| Formula | Space group | Theory | E_f [eV atom⁻¹] |
|---|---|---|---|
| Mg2CdZnSe4 | Amm2 | PET-OMAD-S (machine-learned potential) | -0.9 |
| antiperovskite Na3OI | - | DFT (PBEsol) | -1.3 |
| tetragonal In3BN2P2 | P-4m2, tetragonal | DFT (PBEsol) | 0.0 |
| tetragonal Ag3Te2 | P4mm, tetragonal | HSE06 hybrid DFT | -0.1 |
| hexagonal Zr4ZnSnC2 | P-6m2, hexagonal | r2SCAN+D3(BJ)+SOC | -0.8 |
| tetragonal SrSiN2 | I-42d, tetragonal | r2SCAN+rVV10 | -1.4 |
| ZrAuZn | I4mm | DFT-LDA | -0.4 |
| hexagonal TiNiSi | P-62m, hexagonal | r2SCAN+rVV10 | -0.8 |